Simulation summary

crystal, system, theory, remark, result
gas-phase reaction As(SiMe3)3 → As(SiMe3)2 + SiMe3, -, ωB97M-V//PBE0-D3(BJ), -, "bond dissociation enthalpy, ΔH_298 308.1 kJ/mol; reaction Gibbs free energy at 298 K and 1 bar 245 kJ/mol; reaction Gibbs free energy at 500 K and 1 bar 202 kJ/mol; reaction Gibbs free energy at 700 K and 1 bar 160 kJ/mol"
gas-phase reaction GeF4(NH3) → GeF4 + NH3, -, ωB97M(2)//PBE0-D3(BJ), not checked against measurements, "bond dissociation enthalpy, ΔH_298 67.5 kJ/mol"
gas-phase reaction GeMe3(OEt) → GeMe2(OEt) + Me, -, ωB97M(2)//PBE0-D3(BJ), -, "bond dissociation enthalpy, ΔH_298 341.2 kJ/mol"
gas-phase reaction HfF2 → HfF + F, -, CCSD(T)//PBE0-D3(BJ), not checked against measurements; spin-orbit coupling is treated only roughly, "bond dissociation enthalpy, ΔH_298 665.7 kJ/mol"
gas-phase reaction LaCp2(OiPr) → LaCp2 + OiPr, -, CCSD(T)//PBE0-D3(BJ), not checked against measurements; a large T1 diagnostic, "bond dissociation enthalpy, ΔH_298 486.1 kJ/mol"
the gas-phase reaction ZnH(SiH3) → ZnH + SiH3, -, CCSD(T)//PBE0-D3(BJ), -, "bond dissociation enthalpy, ΔH_298 294.5 kJ/mol"
gas-phase reaction Al(thd)3 → Al(thd)2 + thd, "thd: 2,2,6,6-tetramethyl-3,5-heptanedionato", ωB97M-V//PBE0-D3(BJ), not checked against measurements; the program warned about an electronic state, "bond dissociation enthalpy, ΔH_298 503.2 kJ/mol; reaction Gibbs free energy at 298 K and 1 bar 432 kJ/mol; reaction Gibbs free energy at 500 K and 1 bar 381 kJ/mol; reaction Gibbs free energy at 700 K and 1 bar 330 kJ/mol"
gas-phase reaction ZrCl2(NH2)2 → ZrCl2(NH2) + NH2, -, r2SCAN-D4//PBE0-D3(BJ), not checked against measurements, "bond dissociation enthalpy, ΔH_298 398.1 kJ/mol"
gas-phase reaction GaCl → Ga + Cl, -, r2SCAN-D4//PBE0-D3(BJ), not checked against measurements, "bond dissociation enthalpy, ΔH_298 465.5 kJ/mol"
gas-phase reaction B(SiH3)Cl2 → BCl2 + SiH3, -, ωB97M(2)//PBE0-D3(BJ), not checked against measurements, "bond dissociation enthalpy, ΔH_298 361.1 kJ/mol"
gas-phase reaction HfCl3(NEt2) → HfCl3 + NEt2, -, CCSD(T)//PBE0-D3(BJ), not checked against measurements, "bond dissociation enthalpy, ΔH_298 411.4 kJ/mol"
the gas-phase reaction GaH3(py) → GaH3 + pyridine, py: pyridine, PBE0-D3(BJ), this method missed its lab check, "bond dissociation enthalpy, ΔH_298 94.8 kJ/mol; ΔS of reaction at T = 298 K and p = 1 bar 131 J/(mol K)"
gas-phase reaction W(vtms)(CO)5 → W(vtms)(CO)4 + CO, vtms: vinyltrimethylsilane, ωB97M-V//PBE0-D3(BJ), this method missed its lab check, "bond dissociation enthalpy, ΔH_298 124.9 kJ/mol; reaction Gibbs free energy at 298 K and 1 bar 81 kJ/mol; reaction Gibbs free energy at 500 K and 1 bar 49 kJ/mol; reaction Gibbs free energy at 700 K and 1 bar 18 kJ/mol"
gas-phase reaction Hf(MeCp)F3 → Hf(MeCp)F2 + F, -, r2SCAN-D4//PBE0-D3(BJ), not checked against measurements, "bond dissociation enthalpy, ΔH_298 648.8 kJ/mol"
gas-phase reaction Zr(SiMe3)(NMe2)3 → Zr(NMe2)3 + SiMe3, -, ωB97M-V//PBE0-D3(BJ), not checked against measurements, "bond dissociation enthalpy, ΔH_298 270.6 kJ/mol; reaction Gibbs free energy at 298 K and 1 bar 215 kJ/mol; reaction Gibbs free energy at 500 K and 1 bar 175 kJ/mol; reaction Gibbs free energy at 700 K and 1 bar 136 kJ/mol"
gas-phase reaction P(nPr)Cl2 → PCl2 + nPr, -, r2SCAN-D4//PBE0-D3(BJ), -, "bond dissociation enthalpy, ΔH_298 258.0 kJ/mol"